Formula  Space group  Functional  Result
InZn₄Mg  F4̄3m  DFT-r2SCAN  mean Bader charge (Mg) 1.55 e; mean Bader charge (Zn) -0.36 e; mean Bader charge (In) -0.13 e
AlFe₄Sc  F4̄3m  DFT-r2SCAN  formation energy -0.1 eV per atom